Calculated properties

1. AsNbSi in #129, (100) surface plane, 5.2 Å thick film: PBEsol surface energy 2.19 J/m²
2. PdNiSi2 in Pmc21, (010) surface, 5.8 Å film: PBE (remark: doubtful: it includes the strain energy of another functional's geometry) surface energy 1.68 J/m²
3. Cs2ZrPAs in Immm, (010) surface, 10.7 Å film: RPBE (remark: doubtful: it includes the strain energy of another functional's geometry) surface energy 0.18 J/m²
4. N$_3$Nb$_2$Ta in #8, (010) surface plane, 5.9 Å thick film: PBEsol surface energy 3.24 J/m²
5. PtNiSi2 in Pmn21, (100) surface, 5.2 Å film: MACE-MPA-0 (machine-learned potential) surface energy 1.59 J/m²
6. PtSn4 in Ccce, (110) surface, 5.6 Å film: PBE (remark: doubtful: it includes the strain energy of another functional's geometry) surface energy 0.52 J/m²
7. MgSiO3 in C2/m, (100) surface, 18.5 Å film: PBEsol surface energy 0.25 J/m²
8. BaFe$_2$S$_4$ in #87, (100) surface plane, 10.9 Å thick film: LDA (remark: doubtful) surface energy 0.44 J/m²